Relaxed structures from a DFT study of Sc on Si's site at the Si core of the basal 90° Shockley partial in SiC (P63mc)

They can include metastable forms and reference structures, such as a clean host or a free molecule. Learned potentials proposed many of the starting structures, and made any amorphous part.

The defect in the dipole's cell (C448ScSi447, charge +1), relaxed in r2SCAN:
896
Lattice="19.5527 -20.1928 -1.5565 17.7566 20.1928 1.5522 0 0 12.3107" pbc="T T T"
Si 8.974 -2.385 -0.183
C 8.889 -5.502 -0.063
C 17.572 -17.965 -0.008
Si 19.366 -17.343 -0.004
C 19.452 -15.449 -0.007
Si 15.94 -14.793 -0.01
Si 21.241 -14.825 -0.008
C 15.969 -12.904 -0.009
C 21.282 -12.922 -0.011
Si 14.207 -12.271 -0.013
Si 19.511 -12.289 -0.01
Si 24.852 -12.312 -0.018
C 14.204 -10.399 -0.013
C 19.52 -10.396 -0.009
C 24.865 -10.399 -0.013
Si 12.43 -9.786 -0.017
Si 17.742 -9.766 -0.01
Si 23.083 -9.758 -0.01
Si 28.432 -9.764 -0.017
C 12.411 -7.914 -0.02
C 17.72 -7.873 -0.008
C 23.076 -7.845 -0.007
C 28.441 -7.831 -0.014
Si 8.882 -7.35 -0.037
Si 14.171 -7.28 -0.012
Si 19.488 -7.243 -0.007
Si 24.858 -7.203 -0.007
Si 30.235 -7.209 -0.018
C 14.13 -5.404 -0.006
C 19.434 -5.352 -0.003
C 24.831 -5.286 -0.002
C 30.261 -5.287 -0.019
Si 10.644 -4.885 -0.018
Si 5.408 -4.811 -0.02
Si 15.874 -4.747 -0.002
Si 21.197 -4.712 -0.002
Si 32.09 -4.701 -0.008
Si 26.619 -4.619 0.013
C 10.653 -3.055 -0.006
C 5.489 -2.926 -0.016
C 15.775 -2.856 0.007
C 21.08 -2.816 0.003
C 32.18 -2.807 -0.008
C 26.569 -2.659 0.047
Si 13.988 -2.253 0.008
Si 3.789 -2.238 0.014
Si 19.258 -2.199 0.006
Si 24.639 -2.132 0.014
Si 30.415 -2.119 0.024
C 13.787 -0.365 0.033
C 19.04 -0.314 0.017
C 35.993 -0.303 0.008
Si 17.232 0.311 0.023
C 4.053 -0.346 0.076
C 30.734 -0.286 0.086
Si 5.931 0.243 0.126
Si 11.991 0.229 0.075
Si 27.163 0.568 0.299
Si 9.405 0.205 1.205
C 8.071 -3.026 1.365
Si 25.073 0.535 1.406
C 8.967 2.095 1.416
C 20.23 -17.98 1.538
C 22.118 -15.466 1.532
C 16.805 -15.431 1.53
Si 23.919 -14.852 1.524
Si 18.585 -14.808 1.53
C 13.325 -12.878 1.527
C 18.622 -12.912 1.529
C 23.952 -12.94 1.523
Si 16.857 -12.279 1.527
Si 22.177 -12.297 1.527
C 11.549 -10.404 1.523
C 16.859 -10.396 1.528
C 22.19 -10.395 1.529
C 27.539 -10.41 1.522
Si 9.772 -9.802 1.518
Si 15.085 -9.773 1.526
Si 20.407 -9.763 1.53
Si 25.759 -9.759 1.526
C 9.764 -7.939 1.509
C 15.063 -7.891 1.526
C 20.391 -7.862 1.532
C 25.761 -7.834 1.53
Si 11.529 -7.322 1.525
Si 16.824 -7.256 1.531
Si 22.166 -7.229 1.533
Si 27.547 -7.195 1.528
C 6.256 -5.455 1.516
C 11.509 -5.462 1.53
C 16.773 -5.37 1.536
C 22.119 -5.332 1.536
C 27.554 -5.271 1.531
Si 8.029 -4.875 1.458
Si 13.241 -4.785 1.532
Si 18.526 -4.727 1.538
Si 23.89 -4.682 1.537
Si 29.383 -4.667 1.537
C 2.887 -2.871 1.545
C 13.168 -2.895 1.545
C 18.414 -2.833 1.546
C 23.778 -2.784 1.541
C 29.448 -2.772 1.548
Si 6.372 -2.357 1.529
Si 11.395 -2.31 1.529
Si 21.936 -2.179 1.541
Si 33.118 -2.17 1.539
C 21.698 -0.294 1.544
C 33.35 -0.278 1.544
Si 19.893 0.329 1.55
Si 35.155 0.337 1.549
C 19.728 2.22 1.545
C 24.923 2.383 1.538
Si 5.18 2.796 1.547
Si 10.752 2.757 1.518
Si 21.468 2.867 1.54
Si 31.864 2.898 1.542
C 5.247 4.697 1.538
C 10.688 4.66 1.533
C 16.069 4.712 1.545
C 21.398 4.749 1.541
C 31.92 4.783 1.544
Si 7.055 5.306 1.51
Si 12.469 5.315 1.542
Si 17.837 5.356 1.544
Si 23.146 5.407 1.54
Si 28.43 5.471 1.54
C 7.076 7.229 1.528
C 12.443 7.226 1.542
C 17.799 7.25 1.543
C 23.12 7.283 1.538
C 28.425 7.33 1.54
Si 10.654 7.852 1.539
Si 16.012 7.869 1.544
Si 21.341 7.889 1.54
Si 26.651 7.923 1.536
C 10.657 9.772 1.542
C 16.007 9.764 1.545
C 21.329 9.765 1.541
C 26.643 9.78 1.532
Si 14.229 10.4 1.545
Si 19.557 10.397 1.543
Si 24.866 10.387 1.536
C 14.251 12.307 1.549
C 19.572 12.287 1.546
C 24.865 12.252 1.534
Si 16.04 12.929 1.549
Si 21.347 12.9 1.542
C 21.389 14.781 1.545
Si 16.609 -2.216 1.55
Si 27.664 -2.114 1.568
C 11.155 -0.42 1.596
C 1.342 -0.317 1.556
C 16.394 -0.331 1.572
Si 3.15 0.302 1.572
Si 14.57 0.285 1.591
Si 29.962 0.401 1.554
C 3.351 2.194 1.555
C 14.383 2.178 1.555
C 30.086 2.294 1.554
Si 16.154 2.822 1.551
Si 26.666 3.011 1.553
C 26.667 4.853 1.552
C 16.094 14.823 1.553
Si 17.891 15.45 1.553
C 18.001 17.347 1.561
Si 16.251 17.994 1.56
C 28.171 -0.241 1.654
C 6.744 -0.522 1.762
C 8.276 -0.526 2.475
Si 8.807 -2.356 2.908
Si 8.882 -7.337 3.044
C 8.878 -5.478 3.02
C 26.569 -2.708 3.034
Si 24.681 -2.123 3.046
C 24.409 -0.233 3.016
Si 7.94 2.718 2.974
C 7.953 4.641 3.028
C 17.576 -17.963 3.072
Si 19.368 -17.34 3.074
C 19.452 -15.447 3.071
Si 15.955 -14.775 3.069
Si 21.241 -14.823 3.069
C 15.978 -12.893 3.068
C 21.281 -12.92 3.067
Si 14.211 -12.269 3.067
Si 19.511 -12.288 3.069
Si 24.854 -12.315 3.06
C 14.207 -10.399 3.065
C 19.519 -10.395 3.069
C 24.866 -10.401 3.065
Si 12.433 -9.789 3.062
Si 17.741 -9.766 3.068
Si 23.083 -9.76 3.068
Si 28.433 -9.765 3.063
C 12.418 -7.923 3.059
C 17.72 -7.873 3.07
C 23.075 -7.847 3.07
C 28.442 -7.834 3.069
Si 14.173 -7.281 3.064
Si 19.489 -7.242 3.071
Si 24.856 -7.206 3.07
Si 30.236 -7.213 3.076
C 14.133 -5.405 3.067
C 19.437 -5.351 3.076
C 24.829 -5.292 3.071
C 30.261 -5.293 3.087
Si 5.408 -4.817 3.066
Si 10.617 -4.829 3.051
Si 15.873 -4.746 3.075
Si 21.2 -4.709 3.077
Si 32.085 -4.695 3.077
Si 26.619 -4.641 3.057
C 5.495 -2.94 3.075
C 10.574 -2.935 3.059
C 15.77 -2.853 3.084
C 21.089 -2.812 3.085
C 32.169 -2.789 3.087
Si 3.784 -2.247 3.084
Si 13.978 -2.247 3.09
Si 19.268 -2.2 3.085
Si 30.394 -2.114 3.094
C 13.699 -0.366 3.146
C 3.97 -0.349 3.115
C 19.07 -0.314 3.093
C 36.009 -0.302 3.088
C 30.728 -0.225 3.114
Si 0.507 0.321 3.101
Si 17.255 0.312 3.098
Si 22.56 0.363 3.057
Si 32.541 0.373 3.092
C 6.066 2.131 3.071
C 11.662 2.12 3.09
C 17.076 2.204 3.088
C 22.36 2.247 3.08
C 32.707 2.261 3.084
C 27.536 2.375 3.102
Si 2.486 2.83 3.097
Si 13.453 2.782 3.094
Si 18.829 2.843 3.084
Si 24.071 2.935 3.089
Si 34.488 2.872 3.082
Si 29.301 3.01 3.077
C 13.377 4.681 3.083
C 18.744 4.729 3.082
C 24.033 4.802 3.087
C 29.299 4.855 3.077
Si 9.758 5.278 3.067
Si 15.157 5.335 3.085
Si 20.501 5.374 3.081
Si 31.075 5.443 3.08
Si 25.779 5.459 3.082
C 9.757 7.207 3.076
C 15.122 7.238 3.083
C 20.465 7.261 3.08
C 25.769 7.318 3.077
Si 7.977 7.86 3.07
Si 13.333 7.859 3.083
Si 18.683 7.879 3.081
Si 23.992 7.909 3.077
Si 29.312 7.93 3.077
C 13.332 9.766 3.084
C 18.672 9.765 3.082
C 23.982 9.772 3.076
Si 11.553 10.416 3.082
Si 16.898 10.399 3.084
Si 22.21 10.393 3.079
C 11.568 12.342 3.085
C 16.919 12.297 3.086
C 22.216 12.271 3.08
Si 13.368 12.948 3.088
Si 18.699 12.918 3.086
Si 23.989 12.871 3.073
C 13.411 14.848 3.092
C 18.753 14.808 3.089
Si 20.538 15.428 3.087
Si 15.223 15.467 3.092
C 15.326 17.366 3.099
Si 18.91 17.979 3.099
Si 5.764 0.24 3.15
Si 11.819 0.22 3.191
Si 27.759 0.568 3.268
Si 8.338 0.214 4.296
C 8.057 -3.006 4.498
C 8.795 2.082 4.506
C 20.226 -17.978 4.615
Si 22.035 -17.36 4.616
C 22.117 -15.464 4.607
C 16.806 -15.431 4.609
Si 23.918 -14.851 4.6
Si 18.585 -14.808 4.611
C 13.325 -12.878 4.606
C 18.622 -12.912 4.608
C 23.952 -12.939 4.599
Si 16.857 -12.279 4.609
Si 22.177 -12.297 4.605
C 11.549 -10.405 4.6
C 16.859 -10.396 4.608
C 22.19 -10.395 4.607
C 27.538 -10.411 4.599
Si 9.773 -9.803 4.594
Si 15.084 -9.772 4.606
Si 20.408 -9.762 4.608
Si 25.759 -9.759 4.604
C 9.765 -7.942 4.582
C 15.062 -7.889 4.605
C 20.393 -7.859 4.61
C 25.76 -7.834 4.608
Si 11.528 -7.319 4.589
Si 16.823 -7.256 4.609
Si 22.17 -7.225 4.61
Si 27.544 -7.19 4.607
C 6.256 -5.461 4.598
C 11.507 -5.456 4.584
C 16.772 -5.371 4.613
C 22.129 -5.323 4.613
C 27.535 -5.254 4.611
Si 8.02 -4.866 4.557
Si 13.247 -4.797 4.606
Si 18.525 -4.727 4.615
Si 23.906 -4.669 4.613
Si 29.34 -4.619 4.612
C 2.89 -2.865 4.625
C 13.181 -2.917 4.617
C 18.413 -2.834 4.62
C 23.826 -2.753 4.616
C 29.333 -2.633 4.616
Si 11.414 -2.363 4.629
Si 6.375 -2.298 4.612
Si 16.611 -2.218 4.623
Si 21.964 -2.175 4.618
Si 33.132 -2.173 4.618
Si 27.383 -2.114 4.615
C 16.409 -0.332 4.63
C 21.761 -0.289 4.621
C 26.853 -0.274 4.615
C 33.369 -0.281 4.621
Si 14.596 0.287 4.645
Si 19.919 0.33 4.626
Si 35.168 0.339 4.625
Si 25.124 0.402 4.618
Si 29.991 0.58 4.626
C 3.365 2.189 4.639
C 14.4 2.18 4.627
C 19.731 2.219 4.624
C 24.966 2.293 4.618
C 30.151 2.418 4.62
Si 10.682 2.684 4.602
Si 5.2 2.781 4.631
Si 16.163 2.825 4.625
Si 21.469 2.865 4.621
Si 26.665 3.005 4.618
Si 31.91 2.951 4.621
C 10.654 4.619 4.612
C 5.254 4.687 4.618
C 16.074 4.714 4.622
C 21.398 4.748 4.619
C 26.664 4.85 4.617
C 31.944 4.819 4.62
Si 7.062 5.293 4.59
Si 12.451 5.295 4.618
Si 17.84 5.357 4.621
Si 23.14 5.419 4.618
Si 28.429 5.468 4.618
C 7.079 7.221 4.605
C 12.435 7.215 4.619
C 17.8 7.251 4.62
C 23.116 7.29 4.616
C 28.425 7.328 4.616
Si 10.652 7.852 4.616
Si 16.014 7.87 4.621
Si 21.339 7.892 4.618
Si 26.651 7.926 4.614
C 10.657 9.771 4.619
C 16.007 9.764 4.622
C 21.327 9.767 4.618
C 26.643 9.781 4.61
Si 14.23 10.402 4.622
Si 19.556 10.397 4.621
Si 24.867 10.39 4.613
C 14.251 12.309 4.625
C 19.571 12.286 4.624
C 24.866 12.257 4.611
Si 16.041 12.929 4.626
Si 21.345 12.899 4.621
C 16.095 14.824 4.629
C 21.388 14.779 4.623
Si 17.893 15.451 4.63
C 18.004 17.348 4.638
Si 16.256 17.995 4.637
C 6.592 -0.402 4.692
C 1.358 -0.317 4.651
Si 3.178 0.298 4.673
C 11.024 -0.534 4.84
C 9.482 -0.554 5.516
Si 8.973 -2.385 5.973
Si 27.776 0.569 5.953
C 19.452 -15.449 6.15
Si 15.94 -14.793 6.148
Si 21.241 -14.825 6.148
C 15.969 -12.904 6.146
C 21.282 -12.922 6.145
Si 14.207 -12.271 6.146
Si 19.511 -12.289 6.147
Si 24.852 -12.313 6.138
C 14.204 -10.399 6.144
C 19.52 -10.396 6.147
C 24.864 -10.4 6.143
Si 12.43 -9.786 6.14
Si 17.742 -9.765 6.147
Si 23.082 -9.759 6.145
Si 28.433 -9.766 6.139
C 12.411 -7.914 6.136
C 17.72 -7.872 6.148
C 23.075 -7.847 6.148
C 28.442 -7.834 6.144
Si 8.882 -7.35 6.119
Si 14.171 -7.281 6.145
Si 19.489 -7.242 6.149
Si 24.856 -7.206 6.147
Si 30.236 -7.213 6.139
C 8.889 -5.502 6.093
C 14.13 -5.404 6.149
C 30.262 -5.293 6.136
Si 10.643 -4.885 6.138
Si 5.408 -4.811 6.136
Si 32.086 -4.695 6.148
C 10.652 -3.055 6.149
C 5.49 -2.925 6.14
C 32.17 -2.79 6.147
Si 30.396 -2.114 6.14
C 30.737 -0.226 6.13
C 11.689 2.121 6.145
C 27.536 2.376 6.133
Si 7.952 2.722 6.094
Si 24.071 2.935 6.148
C 7.957 4.645 6.128
C 24.033 4.802 6.148
Si 9.758 5.281 6.147
Si 7.977 7.86 6.148
C 17.573 -17.965 6.153
Si 19.366 -17.343 6.155
C 19.437 -5.351 6.152
C 24.829 -5.292 6.153
Si 15.874 -4.748 6.152
Si 21.2 -4.708 6.151
Si 26.619 -4.64 6.166
C 15.774 -2.857 6.161
C 21.088 -2.812 6.151
C 26.569 -2.708 6.195
Si 13.988 -2.253 6.162
Si 3.789 -2.238 6.17
Si 19.266 -2.2 6.156
Si 24.682 -2.123 6.185
C 13.786 -0.366 6.186
C 4.053 -0.345 6.232
C 19.063 -0.315 6.159
C 36.002 -0.302 6.166
C 24.411 -0.234 6.22
Si 11.99 0.229 6.23
Si 0.495 0.323 6.178
Si 17.243 0.311 6.17
Si 22.562 0.362 6.183
Si 32.545 0.372 6.153
C 6.097 2.14 6.187
C 17.072 2.203 6.166
C 22.361 2.247 6.16
C 32.708 2.26 6.159
Si 13.465 2.794 6.156
Si 18.827 2.842 6.163
Si 34.489 2.872 6.165
Si 29.3 3.011 6.161
C 13.382 4.688 6.158
C 18.743 4.728 6.16
C 29.299 4.857 6.159
Si 15.16 5.338 6.158
Si 20.5 5.374 6.158
Si 31.076 5.444 6.16
Si 25.779 5.459 6.152
C 9.758 7.21 6.154
C 15.124 7.239 6.159
C 20.464 7.261 6.158
C 25.769 7.318 6.152
Si 13.334 7.858 6.157
Si 18.682 7.878 6.159
Si 23.992 7.909 6.154
Si 29.312 7.929 6.156
C 13.334 9.763 6.159
C 18.672 9.764 6.16
C 23.982 9.773 6.153
Si 11.556 10.41 6.159
Si 16.898 10.399 6.162
Si 22.21 10.393 6.157
C 11.574 12.329 6.163
C 16.918 12.297 6.164
C 22.216 12.271 6.158
Si 13.37 12.946 6.165
Si 18.7 12.919 6.163
Si 23.99 12.868 6.152
C 13.417 14.849 6.168
C 18.753 14.809 6.167
Si 20.539 15.431 6.166
Si 15.227 15.465 6.169
C 15.334 17.364 6.175
Si 18.913 17.98 6.18
Si 5.931 0.243 6.282
Si 9.405 0.205 7.36
C 8.071 -3.027 7.52
Si 8.028 -4.875 7.614
C 28.172 -0.24 7.575
C 8.967 2.095 7.571
C 20.228 -17.981 7.696
Si 22.037 -17.363 7.697
C 22.117 -15.467 7.688
C 16.799 -15.437 7.686
Si 23.918 -14.853 7.68
Si 18.579 -14.811 7.687
C 13.322 -12.887 7.682
C 18.62 -12.914 7.685
C 23.952 -12.94 7.679
Si 16.855 -12.282 7.685
Si 22.177 -12.297 7.684
C 11.549 -10.408 7.679
C 16.859 -10.398 7.684
C 22.19 -10.395 7.685
C 27.539 -10.41 7.678
Si 9.773 -9.804 7.674
Si 15.084 -9.774 7.683
Si 20.407 -9.764 7.686
Si 25.759 -9.759 7.681
C 9.764 -7.941 7.665
C 15.063 -7.892 7.682
C 20.391 -7.862 7.688
C 25.761 -7.834 7.685
Si 11.529 -7.322 7.681
Si 16.824 -7.256 7.686
Si 22.166 -7.229 7.688
Si 27.547 -7.195 7.686
C 6.256 -5.455 7.672
C 11.508 -5.462 7.686
C 16.773 -5.37 7.69
C 22.119 -5.332 7.69
C 27.555 -5.271 7.69
Si 13.241 -4.786 7.687
Si 18.526 -4.727 7.691
Si 23.89 -4.682 7.689
Si 29.383 -4.667 7.687
C 2.887 -2.871 7.7
C 13.168 -2.895 7.7
C 18.414 -2.833 7.695
C 23.778 -2.783 7.69
C 29.449 -2.772 7.683
Si 6.372 -2.357 7.684
Si 11.395 -2.31 7.684
Si 16.609 -2.217 7.701
Si 21.936 -2.179 7.694
Si 33.119 -2.171 7.698
Si 27.664 -2.112 7.661
C 1.341 -0.317 7.715
C 16.394 -0.331 7.717
C 21.698 -0.294 7.696
C 33.352 -0.278 7.703
Si 3.15 0.302 7.729
Si 14.57 0.285 7.742
Si 19.893 0.329 7.698
Si 35.156 0.337 7.706
Si 29.962 0.4 7.685
C 3.351 2.194 7.712
C 14.383 2.178 7.708
C 19.728 2.22 7.7
C 30.086 2.294 7.684
C 24.923 2.382 7.698
Si 5.18 2.796 7.703
Si 10.752 2.757 7.673
Si 16.154 2.822 7.704
Si 21.468 2.867 7.7
Si 31.864 2.898 7.7
Si 26.666 3.01 7.681
C 5.247 4.697 7.694
C 10.688 4.66 7.688
C 16.069 4.712 7.699
C 21.398 4.749 7.697
C 31.92 4.783 7.696
C 26.668 4.853 7.682
Si 7.055 5.306 7.666
Si 12.469 5.315 7.697
Si 17.837 5.356 7.698
Si 23.146 5.407 7.695
Si 28.43 5.472 7.696
C 7.076 7.229 7.683
C 12.444 7.225 7.697
C 17.799 7.25 7.698
C 23.12 7.282 7.694
C 28.425 7.33 7.693
Si 10.654 7.851 7.694
Si 16.012 7.869 7.699
Si 21.341 7.889 7.696
Si 26.651 7.923 7.692
C 10.658 9.771 7.698
C 16.007 9.764 7.7
C 21.329 9.765 7.696
C 26.643 9.78 7.688
Si 14.229 10.401 7.7
Si 19.557 10.397 7.699
Si 24.866 10.387 7.691
C 14.251 12.308 7.703
C 19.572 12.286 7.701
C 24.865 12.252 7.689
Si 16.041 12.929 7.704
Si 21.347 12.9 7.698
C 16.095 14.824 7.708
C 21.389 14.781 7.7
Si 17.892 15.45 7.708
C 18.002 17.347 7.716
Si 16.255 17.995 7.716
C 11.155 -0.42 7.751
Si 25.074 0.534 7.83
C 6.744 -0.522 7.918
C 8.276 -0.526 8.63
Si 27.164 0.568 8.932
Si 8.807 -2.356 9.063
Si 7.941 2.718 9.13
C 17.564 -17.967 9.227
Si 19.359 -17.343 9.23
C 19.448 -15.45 9.226
Si 15.939 -14.789 9.225
Si 21.238 -14.824 9.225
C 15.973 -12.901 9.223
C 21.28 -12.921 9.222
Si 14.207 -12.277 9.222
Si 19.509 -12.29 9.224
Si 24.854 -12.314 9.215
C 14.206 -10.404 9.221
C 19.519 -10.397 9.224
C 24.866 -10.4 9.221
Si 12.432 -9.792 9.217
Si 17.741 -9.767 9.224
Si 23.084 -9.759 9.223
Si 28.432 -9.763 9.219
C 12.418 -7.925 9.214
C 17.719 -7.874 9.225
C 23.076 -7.845 9.226
C 28.441 -7.831 9.227
Si 8.882 -7.338 9.199
Si 14.173 -7.282 9.219
Si 19.487 -7.243 9.227
Si 24.858 -7.203 9.224
Si 30.235 -7.209 9.232
C 8.878 -5.479 9.176
C 14.133 -5.405 9.222
C 19.434 -5.352 9.23
C 24.831 -5.285 9.225
C 30.261 -5.287 9.242
Si 5.408 -4.817 9.222
Si 10.617 -4.83 9.206
Si 15.873 -4.746 9.229
Si 21.197 -4.712 9.23
Si 32.09 -4.701 9.234
Si 26.619 -4.618 9.21
C 5.495 -2.94 9.231
C 10.575 -2.935 9.214
C 15.771 -2.852 9.238
C 21.08 -2.816 9.232
C 32.18 -2.808 9.241
C 26.569 -2.658 9.182
Si 3.784 -2.248 9.24
Si 13.979 -2.247 9.244
Si 19.26 -2.199 9.236
Si 24.639 -2.131 9.218
Si 30.415 -2.119 9.21
C 19.047 -0.314 9.234
C 30.733 -0.286 9.154
C 36 -0.304 9.247
Si 17.244 0.311 9.245
Si 32.487 0.36 9.246
C 6.067 2.131 9.226
C 11.663 2.12 9.245
C 17.071 2.204 9.241
C 22.351 2.243 9.244
C 32.685 2.25 9.239
C 27.521 2.367 9.208
Si 13.453 2.782 9.248
Si 18.823 2.844 9.238
Si 24.066 2.935 9.248
Si 34.469 2.865 9.242
Si 29.285 2.964 9.236
C 7.953 4.641 9.184
C 13.377 4.681 9.238
C 18.742 4.73 9.236
C 24.032 4.799 9.244
C 29.29 4.833 9.221
Si 9.758 5.278 9.223
Si 15.157 5.335 9.239
Si 20.499 5.375 9.235
Si 25.786 5.442 9.235
Si 31.065 5.428 9.238
C 9.758 7.207 9.232
C 15.122 7.238 9.238
C 20.464 7.262 9.235
C 25.772 7.306 9.231
Si 7.977 7.86 9.226
Si 13.333 7.859 9.238
Si 18.682 7.879 9.236
Si 23.995 7.904 9.233
Si 29.312 7.923 9.234
C 13.332 9.766 9.239
C 18.672 9.765 9.237
C 23.984 9.769 9.231
Si 11.553 10.416 9.238
Si 16.898 10.399 9.239
Si 22.211 10.391 9.234
C 11.568 12.342 9.242
C 16.918 12.297 9.242
C 22.217 12.27 9.236
Si 13.368 12.948 9.242
Si 18.699 12.918 9.241
Si 23.99 12.87 9.228
C 13.412 14.848 9.245
C 18.753 14.808 9.245
Si 20.538 15.428 9.242
Si 15.223 15.467 9.247
C 13.7 -0.365 9.299
C 3.97 -0.35 9.271
C 24.245 -0.273 9.271
Si 5.764 0.24 9.306
Si 11.82 0.22 9.346
Si 0.501 0.32 9.259
Si 22.478 0.349 9.257
C 15.326 17.366 9.251
Si 18.91 17.979 9.256
Si 8.339 0.214 10.452
Si 9.773 -9.806 10.748
C 9.765 -7.944 10.737
Si 11.528 -7.32 10.744
C 11.507 -5.456 10.739
Si 8.02 -4.866 10.712
C 8.057 -3.006 10.653
C 8.795 2.082 10.661
Si 7.062 5.293 10.745
C 20.224 -17.979 10.767
Si 22.033 -17.36 10.77
C 22.116 -15.465 10.762
C 16.799 -15.437 10.764
Si 23.917 -14.851 10.755
Si 18.58 -14.811 10.765
C 13.322 -12.888 10.761
C 18.62 -12.914 10.763
C 23.952 -12.939 10.754
Si 16.855 -12.282 10.762
Si 22.177 -12.297 10.76
C 11.549 -10.409 10.755
C 16.858 -10.398 10.762
C 22.19 -10.395 10.762
C 27.538 -10.411 10.755
Si 15.084 -9.774 10.759
Si 20.407 -9.763 10.763
Si 25.76 -9.756 10.759
C 15.062 -7.89 10.76
C 20.391 -7.862 10.765
C 25.761 -7.828 10.763
Si 16.823 -7.256 10.764
Si 22.167 -7.228 10.765
Si 27.544 -7.18 10.762
C 6.257 -5.462 10.753
C 16.771 -5.37 10.768
C 22.122 -5.33 10.768
C 27.534 -5.231 10.766
Si 13.248 -4.796 10.761
Si 18.524 -4.727 10.77
Si 23.897 -4.681 10.768
Si 29.343 -4.603 10.767
C 2.889 -2.865 10.78
C 13.182 -2.917 10.772
C 18.412 -2.833 10.775
C 23.796 -2.783 10.771
C 29.345 -2.606 10.771
Si 11.415 -2.363 10.785
Si 6.376 -2.298 10.767
Si 16.61 -2.216 10.778
Si 21.932 -2.178 10.773
Si 33.125 -2.177 10.773
Si 27.399 -2.074 10.77
C 6.593 -0.403 10.847
C 1.355 -0.318 10.806
C 16.406 -0.33 10.785
C 21.643 -0.3 10.776
C 33.338 -0.287 10.777
C 27.038 -0.192 10.772
Si 3.177 0.297 10.829
Si 14.594 0.287 10.8
Si 19.863 0.327 10.781
Sc 29.495 0.315 10.775
Si 35.142 0.335 10.781
Si 25.094 0.386 10.773
C 3.365 2.188 10.795
C 14.398 2.18 10.782
C 19.717 2.22 10.779
C 24.964 2.276 10.773
C 30.09 2.391 10.774
Si 10.683 2.684 10.757
Si 5.2 2.781 10.787
Si 16.16 2.825 10.78
Si 21.456 2.869 10.776
Si 31.842 2.906 10.776
Si 26.676 2.964 10.772
C 10.655 4.619 10.768
C 5.254 4.687 10.774
C 16.073 4.714 10.777
C 21.394 4.751 10.775
C 26.668 4.821 10.772
C 31.93 4.795 10.775
Si 12.452 5.295 10.774
Si 17.839 5.357 10.776
Si 23.139 5.418 10.773
Si 28.433 5.444 10.773
C 7.079 7.221 10.761
C 12.435 7.215 10.775
C 17.8 7.251 10.776
C 23.116 7.289 10.772
C 28.426 7.312 10.772
Si 10.652 7.852 10.771
Si 16.014 7.87 10.776
Si 21.339 7.892 10.774
Si 26.654 7.915 10.769
C 10.657 9.772 10.775
C 16.007 9.764 10.777
C 21.328 9.767 10.774
C 26.643 9.773 10.765
Si 14.23 10.402 10.777
Si 19.556 10.397 10.776
Si 24.869 10.386 10.768
C 14.252 12.308 10.779
C 19.571 12.286 10.779
C 24.867 12.255 10.766
Si 16.041 12.929 10.781
Si 21.346 12.898 10.776
C 16.095 14.824 10.784
C 21.388 14.779 10.779
Si 17.892 15.451 10.785
C 18.002 17.348 10.793
Si 16.253 17.994 10.793
C 11.026 -0.533 10.995
C 9.483 -0.554 11.671
Si 7.952 2.722 12.249
C 24.246 -0.273 12.275
Si 0.49 0.322 12.331
Si 22.479 0.349 12.294
Si 32.488 0.36 12.308
C 6.098 2.14 12.342
C 11.69 2.121 12.301
C 17.067 2.204 12.324
C 22.351 2.243 12.307
C 32.686 2.25 12.314
C 27.521 2.367 12.337
Si 13.465 2.794 12.312
Si 18.821 2.843 12.319
Si 24.066 2.936 12.299
Si 34.469 2.865 12.316
Si 29.285 2.964 12.312
C 7.957 4.645 12.283
C 13.383 4.688 12.314
C 18.741 4.729 12.316
C 24.032 4.799 12.302
C 29.289 4.834 12.326
Si 9.758 5.281 12.302
Si 15.16 5.338 12.314
Si 20.498 5.375 12.314
Si 25.786 5.442 12.309
Si 31.065 5.428 12.312
C 9.758 7.21 12.309
C 15.124 7.239 12.315
C 20.464 7.262 12.313
C 25.772 7.306 12.308
Si 7.977 7.86 12.303
Si 13.334 7.858 12.313
Si 18.682 7.879 12.315
Si 23.995 7.905 12.309
Si 29.312 7.922 12.309
C 13.334 9.764 12.315
C 18.672 9.765 12.315
C 23.984 9.769 12.308
Si 11.555 10.411 12.315
Si 16.898 10.399 12.317
Si 22.211 10.391 12.312
C 11.574 12.33 12.319
C 16.918 12.297 12.319
C 22.217 12.269 12.313
Si 13.371 12.943 12.32
Si 18.699 12.919 12.319
Si 23.99 12.867 12.307
C 13.418 14.84 12.324
C 18.752 14.809 12.322
Si 20.538 15.431 12.321
Si 15.225 15.465 12.325
C 15.331 17.363 12.33
Si 18.911 17.98 12.336
